Simulation summary

Ruthenium incorporated on the aluminum sublattice in Al7BN8 [Cm] (ordered-alloy cell, site 4b, N coordination number 4, mean interatomic distance to these N atoms 1.90 Å) was studied in DD-RSH-CAM, where its zero-phonon energy for electron capture at a centre of charge +1 equals 3.17 eV, its Franck-Condon shift dFC for capture of an electron by a center of charge +1 equals 0.97 eV, its average vibrational quantum for electron capture by a centre of charge +1 equals 83 meV, its lower limit of the Huang-Rhys parameter for electron capture at q = +1 equals 11.7, its classical barrier for nonradiative electron capture in the +1 charge state equals 1.25 eV and its PL band maximum ħω_max for radiative capture of a CBM electron in charge state +1 equals 2.20 eV. Lead incorporated on the aluminum sublattice in ordered AlSb0.75As0.25 [P-43m] (ordered phase of the alloy) was studied in r2SCAN+rVV10 with HSE06 band edges (remark: this method missed its lab check on levels), where its zero-phonon line energy E_ZPL for capture of a hole by the defect with charge 0 equals 1.00 eV, its relaxation energy for hole capture in charge state 0 equals 0.14 eV, its ⟨ħω⟩ (h⁺ capture, initial q = 0) equals 24 meV, its lower bound on the Huang–Rhys factor S for hole capture in charge state 0 equals 5.9, its classical barrier for nonradiative hole capture in charge state 0 equals 1.32 eV and its free-to-bound emission linewidth at 300 K (hole capture in charge state 0) equals 0.21 eV. Molybdenum incorporated on the cadmium sublattice in ordered Mg0.75Cd0.25Te [P-43m] (ordered phase of the alloy) was studied in DD-RSH-CAM, where its zero-phonon energy for electron capture at a centre of charge +1 equals 2.08 eV, its Franck-Condon shift dFC for capture of an electron by a center of charge +1 equals 0.38 eV, its average vibrational quantum for electron capture by a centre of charge +1 equals 23 meV, its lower limit of the Huang-Rhys parameter for electron capture at q = +1 equals 16.6, its classical barrier for nonradiative electron capture in the +1 charge state equals 1.89 eV and its PL band maximum ħω_max for radiative capture of a CBM electron in charge state +1 equals 1.70 eV. Hafnium incorporated on the zinc sublattice in ordered Mg0.125Zn0.875Se [F-43m] (ordered-alloy cell, site 4b, Se coordination number 4, mean interatomic distance to these Se atoms 2.47 Å) was studied in HSE (remark: a lower state may be missing), where its zero-phonon line energy E_ZPL for capture of a hole by the defect with charge +1 equals 1.71 eV, its relaxation energy for hole capture in charge state +1 equals 0.29 eV, its ⟨ħω⟩ (h⁺ capture, initial q = +1) equals 25 meV, its lower bound on the Huang–Rhys factor S for hole capture in charge state +1 equals 11.5, its classical barrier for nonradiative hole capture in charge state +1 equals 1.77 eV and its photoluminescence peak energy for radiative recombination of a valence-band hole with the defect in charge state +1 equals 1.42 eV. Cerium incorporated on the indium sublattice in ordered In0.25Al0.75P [P-43m] (ordered phase of the alloy) was studied in r2SCAN with HSE06 band edges (remark: not checked against measurements), where its zero-phonon energy for electron capture at a centre of charge +1 equals 1.80 eV, its Franck-Condon shift dFC for capture of an electron by a center of charge +1 equals 0.18 eV, its average vibrational quantum for electron capture by a centre of charge +1 equals 44 meV, its lower limit of the Huang-Rhys parameter for electron capture at q = +1 equals 4.1, its classical barrier for nonradiative electron capture in the +1 charge state equals 3.59 eV and its emission linewidth at 300 K for electron capture by the +1 charge state equals 0.25 eV. Re on Al's site in zinc-blende AlAs [F-43m] was studied in r2SCAN with HSE06 band edges, where its zero-phonon energy for electron capture at a centre of charge +1 equals 1.25 eV, its Franck-Condon shift dFC for capture of an electron by a center of charge +1 equals 0.14 eV, its average vibrational quantum for electron capture by a centre of charge +1 equals 39 meV, its lower limit of the Huang-Rhys parameter for electron capture at q = +1 equals 3.5, its classical barrier for nonradiative electron capture in the +1 charge state equals 2.26 eV and its emission linewidth at 300 K for electron capture by the +1 charge state equals 0.21 eV. Within r2SCAN with HSE06 band edges, the platinum interstitial in ordered Hf0.5Zr0.5O2 [P-1] (ordered phase of the alloy) (remark: a lower state may be missing) is found to have a zero-phonon line energy E_ZPL for capture of a hole by the defect with charge 0 of 2.78 eV, a relaxation energy for hole capture in charge state 0 of 1.33 eV and a free-to-bound emission linewidth at 300 K (hole capture in charge state 0) of 0.68 eV. Within HSE, the aluminum interstitial in alpha-molybdenum ditelluride (remark: a lower state may be missing; may be too deep; this method missed its lab check on levels) is found to have a zero-phonon energy for electron capture at a centre of charge 0 of 0.80 eV, a Franck-Condon shift dFC for capture of an electron by a center of charge 0 of 0.04 eV, a PL band maximum ħω_max for radiative capture of a CBM electron in charge state 0 of 0.76 eV and an emission linewidth at 300 K for electron capture by the 0 charge state of 0.11 eV. Within r2SCAN with HSE06 band edges, the palladium interstitial in rhombohedral lithium niobate [R3c] (remark: a lower state may be missing; an unsure finite-size correction; a charge may not be stable; the guest may have taken a host atom's site) is found to have a zero-phonon energy for electron capture at a centre of charge +4 of 2.53 eV, a Franck-Condon shift dFC for capture of an electron by a center of charge +4 of 1.07 eV, an average vibrational quantum for electron capture by a centre of charge +4 of 63 meV, a lower limit of the Huang-Rhys parameter for electron capture at q = +4 of 17.0, a classical barrier for nonradiative electron capture in the +4 charge state of 0.50 eV and an emission linewidth at 300 K for electron capture by the +4 charge state of 0.67 eV. Within HSE, tungsten incorporated on the indium sublattice in ordered In0.25Al0.75As [P-43m] (ordered phase of the alloy) is found to have a zero-phonon line energy E_ZPL for capture of a hole by the defect with charge 0 of 1.25 eV, a relaxation energy for hole capture in charge state 0 of 0.18 eV, a ⟨ħω⟩ (h⁺ capture, initial q = 0) of 31 meV, a lower bound on the Huang–Rhys factor S for hole capture in charge state 0 of 5.8, a classical barrier for nonradiative hole capture in charge state 0 of 1.55 eV and a photoluminescence peak energy for radiative recombination of a valence-band hole with the defect in charge state 0 of 1.06 eV. Tantalum incorporated on the silicon sublattice in zircon (ZrSiO4) was studied in r2SCAN with HSE06 band edges (remark: this method missed its lab check on levels), where its zero-phonon line energy E_ZPL for capture of a hole by the defect with charge 0 equals 5.16 eV, its relaxation energy for hole capture in charge state 0 equals 1.22 eV, its ⟨ħω⟩ (h⁺ capture, initial q = 0) equals 72 meV, its lower bound on the Huang–Rhys factor S for hole capture in charge state 0 equals 16.8, its classical barrier for nonradiative hole capture in charge state 0 equals 3.21 eV and its free-to-bound emission linewidth at 300 K (hole capture in charge state 0) equals 0.74 eV. Within DD-RSH-CAM, palladium incorporated on the hafnium sublattice in 1T-hafnium disulfide (remark: a lower state may be missing) is found to have a zero-phonon line energy E_ZPL for capture of a hole by the defect with charge -1 of 1.21 eV, a relaxation energy for hole capture in charge state -1 of 0.66 eV, a ⟨ħω⟩ (h⁺ capture, initial q = -1) of 26 meV, a lower bound on the Huang–Rhys factor S for hole capture in charge state -1 of 25.3, a classical barrier for nonradiative hole capture in charge state -1 of 0.11 eV and a photoluminescence peak energy for radiative recombination of a valence-band hole with the defect in charge state -1 of 0.55 eV. Interstitial Ar in rhombohedral YOF [R-3m] was studied in HSE (remark: a lower state may be missing; the carriers may be the host's own; a charge may not be stable; this method missed its lab check on levels), where its zero-phonon energy for electron capture at a centre of charge +1 equals 6.07 eV, its Franck-Condon shift dFC for capture of an electron by a center of charge +1 equals 1.22 eV, its average vibrational quantum for electron capture by a centre of charge +1 equals 56 meV, its lower limit of the Huang-Rhys parameter for electron capture at q = +1 equals 21.9, its classical barrier for nonradiative electron capture in the +1 charge state equals 4.85 eV and its PL band maximum ħω_max for radiative capture of a CBM electron in charge state +1 equals 4.86 eV. The ruthenium interstitial in ordered Mg0.5Zn0.5O [Pmc21] (ordered phase of the alloy) was studied in HSE (remark: a lower state may be missing; this method missed its lab check on levels), where its zero-phonon energy for electron capture at a centre of charge +3 equals 2.76 eV, its Franck-Condon shift dFC for capture of an electron by a center of charge +3 equals 1.04 eV, its PL band maximum ħω_max for radiative capture of a CBM electron in charge state +3 equals 1.72 eV and its emission linewidth at 300 K for electron capture by the +3 charge state equals 0.63 eV. Within r2SCAN with HSE06 band edges, nickel incorporated on the gallium sublattice in ordered Ga0.875Al0.125As [F-43m] (ordered alloy, Wyckoff position 4a, coordinated by 4 As at an average distance of 2.46 Å) (remark: this method missed its lab check on levels) is found to have a zero-phonon energy for electron capture at a centre of charge 0 of 0.98 eV. Tantalum incorporated on the antimony sublattice in BiSbTe3 [P2/m] (ordered phase of the alloy) was studied in DD-RSH-CAM (remark: an unsure finite-size correction; a charge may not be stable; this method missed its lab check on levels), where its zero-phonon line energy E_ZPL for capture of a hole by the defect with charge +1 equals 0.28 eV, its relaxation energy for hole capture in charge state +1 equals 0.09 eV, its photoluminescence peak energy for radiative recombination of a valence-band hole with the defect in charge state +1 equals 0.19 eV and its free-to-bound emission linewidth at 300 K (hole capture in charge state +1) equals 0.16 eV.